First-principles data

Sc2RuIr (space group Fm-3m); PBEsol+DMFT; maximum long-time d-shell magnetic moment in the paramagnetic phase: 0.016 μ_B; largest instantaneous d-shell moment m_inst: 1.417 μ_B; mass enhancement factor: 1.038
NbMoSe3Te (space group P3m1, trigonal); PBEsol+DMFT; maximum long-time d-shell magnetic moment in the paramagnetic phase: 0.290 μ_B; largest instantaneous d-shell moment m_inst: 1.778 μ_B; mass enhancement factor: 1.158
Cu2MnSnS4 (space group I-4), on the lattice of Cu2MgSnS4; PBEsol+DMFT; maximum long-time d-shell magnetic moment in the paramagnetic phase: 4.415 μ_B; largest instantaneous d-shell moment m_inst: 4.467 μ_B
VRh3 (space group R-3m, rhombohedral); PBEsol+DMFT; maximum long-time d-shell magnetic moment in the paramagnetic phase: 0.126 μ_B; largest instantaneous d-shell moment m_inst: 1.857 μ_B; mass enhancement factor: 1.198
NiAl5 (space group C2/m, monoclinic); PBEsol+DMFT; maximum long-time d-shell magnetic moment in the paramagnetic phase: 0.041 μ_B; largest instantaneous d-shell moment m_inst: 0.999 μ_B; mass enhancement factor: 1.081
Sr2IrNi2 (space group Immm); PBEsol+DMFT; maximum long-time d-shell magnetic moment in the paramagnetic phase: 0.110 μ_B; largest instantaneous d-shell moment m_inst: 0.971 μ_B; mass enhancement factor: 1.386
dinickel boride (Ni2B) (space group P63/mmc, hexagonal); PBEsol+DMFT; maximum long-time d-shell magnetic moment in the paramagnetic phase: 0.070 μ_B; largest instantaneous d-shell moment m_inst: 1.040 μ_B; mass enhancement factor: 1.292
TaTiN2 (space group Pmc21, orthorhombic); PBEsol+DMFT; maximum long-time d-shell magnetic moment in the paramagnetic phase: 0.057 μ_B; largest instantaneous d-shell moment m_inst: 1.393 μ_B; mass enhancement factor: 1.049
MnSn2 (space group I4/mcm); PBEsol+DMFT; maximum long-time d-shell magnetic moment in the paramagnetic phase: 3.030 μ_B; largest instantaneous d-shell moment m_inst: 3.307 μ_B
Ir3PtRh4 (space group R-3m, rhombohedral); PBEsol+DMFT; maximum long-time d-shell magnetic moment in the paramagnetic phase: 0.126 μ_B; largest instantaneous d-shell moment m_inst: 1.313 μ_B; mass enhancement factor: 1.117
TiGe (space group P63/mmc, hexagonal); PBEsol+DMFT; maximum long-time d-shell magnetic moment in the paramagnetic phase: 0.072 μ_B; largest instantaneous d-shell moment m_inst: 1.626 μ_B; mass enhancement factor: 1.174
ScCo2Hf (space group Fm-3m, cubic); PBEsol+DMFT; maximum long-time d-shell magnetic moment in the paramagnetic phase: 0.347 μ_B; largest instantaneous d-shell moment m_inst: 1.435 μ_B; mass enhancement factor: 1.589
CuAgCoBr4 (space group I-4), -1.5% uniaxial strain along [110]; PBEsol+DMFT; maximum long-time d-shell magnetic moment in the paramagnetic phase: 2.901 μ_B; largest instantaneous d-shell moment m_inst: 2.921 μ_B
LiCaCoH6 (space group F-43m, cubic); PBEsol+DMFT; maximum long-time d-shell magnetic moment in the paramagnetic phase: 0.000 μ_B; largest instantaneous d-shell moment m_inst: 1.183 μ_B
Sc2TiMgN (space group P4/mmm, tetragonal); PBEsol+DMFT; maximum long-time d-shell magnetic moment in the paramagnetic phase: 0.260 μ_B; largest instantaneous d-shell moment m_inst: 1.645 μ_B; mass enhancement factor: 1.157
LuCoSi (space group P4/nmm); PBEsol+DMFT; maximum long-time d-shell magnetic moment in the paramagnetic phase: 0.137 μ_B; largest instantaneous d-shell moment m_inst: 1.382 μ_B; mass enhancement factor: 1.134
LaRu2AsP (space group I4mm, tetragonal); PBEsol+DMFT; maximum long-time d-shell magnetic moment in the paramagnetic phase: 0.053 μ_B; largest instantaneous d-shell moment m_inst: 1.456 μ_B; mass enhancement factor: 1.069
MoGeP (space group P4/nmm); PBEsol+DMFT; maximum long-time d-shell magnetic moment in the paramagnetic phase: 0.195 μ_B; largest instantaneous d-shell moment m_inst: 1.761 μ_B; mass enhancement factor: 1.136
Mg2Rh3In (space group Cmmm, orthorhombic); PBEsol+DMFT; maximum long-time d-shell magnetic moment in the paramagnetic phase: 0.049 μ_B; largest instantaneous d-shell moment m_inst: 1.080 μ_B; mass enhancement factor: 1.137
RhPt3 (space group P4/mmm); PBEsol+DMFT; maximum long-time d-shell magnetic moment in the paramagnetic phase: 0.267 μ_B; largest instantaneous d-shell moment m_inst: 1.295 μ_B; mass enhancement factor: 1.112
CaCoOS (space group Cmc21, orthorhombic); PBEsol+DMFT; maximum long-time d-shell magnetic moment in the paramagnetic phase: 2.782 μ_B; largest instantaneous d-shell moment m_inst: 2.826 μ_B
marcasite FeS2 (space group Pnnm); PBEsol+DMFT; maximum long-time d-shell magnetic moment in the paramagnetic phase: 0.025 μ_B; largest instantaneous d-shell moment m_inst: 1.416 μ_B
Sc2PdAu (space group P4/mmm, tetragonal); PBEsol+DMFT; maximum long-time d-shell magnetic moment in the paramagnetic phase: 0.007 μ_B; largest instantaneous d-shell moment m_inst: 0.741 μ_B; mass enhancement factor: 1.003
KMnS2 (space group I-4m2); PBEsol+DMFT (remark: not the ground state); maximum long-time d-shell magnetic moment in the paramagnetic phase: 3.503 μ_B; largest instantaneous d-shell moment m_inst: 3.724 μ_B